First-principles data

formula; case; theory; remark; quadrupole coupling C_Q of ¹¹⁵In [MHz]
In-Zn-O in the amorphous phase (In:Zn at. ratio 2:1); "In atom (bonded to 5 O; 2.61 Å from the defect) at interstitial H (charge +1; as a hydroxyl; nearest metals Zn at 2.4 Å, In at 2.6 Å, In at 2.8 Å, In at 2.8 Å and In at 3.4 Å)"; LAK on r2SCAN geometries; "such values missed their lab check, which had only other elements; a learned potential made the glass; includes a lasting rearrangement of the glass"; 258
amorphous In-Ga-Zn oxide (In:Ga:Zn = 3:1:1); In atom (bonded to 6 O at 2.15 to 2.28 Å), defect-free, quenched sample 5; HSE06 on r2SCAN geometries; "such values missed their lab check, which had only other elements; a learned potential made the glass"; -130